First-principles data

At the PBEsol on HSE06 geometries level, Mg on Zr's site next to Ta on Zr's site in monoclinic ZrO2 (P21/c) (charge 0, spin 1/2, about C1 symmetry, nucleus: O with 2 Zr at 2.02 Å and 1 Mg at 2.12 Å, 2.73 Å from the atom with the most spin) (remark: this charge is never the stable one) shows a ¹⁷O Fermi contact term of -5.72 MHz, an axial component of the ¹⁷O hyperfine tensor, (A∥ − A_iso)/2 of -12.6 MHz, a ¹⁷O C_Q of 1.40 MHz and a N↑ − N↓ in the atom's Voronoi cell of 0.081 electrons.
At the HSE06 level, Zr substituting for Al complexed with Si substituting for Al (ZrAl–SiAl) in α-Al2O3 (charge -1, spin 1/2, about C1 symmetry, nucleus: Al with 6 O at 1.73 to 2.03 Å, 2.89 Å from the atom with the most spin) (remark: this charge is never the stable one; the isotropic part lacks core polarization) shows a smallest-magnitude principal value of the ²⁷Al hyperfine tensor of 26.3 MHz, an intermediate-magnitude principal component of A(²⁷Al) of 27.2 MHz and a largest-magnitude principal component of A(²⁷Al) of 29.1 MHz.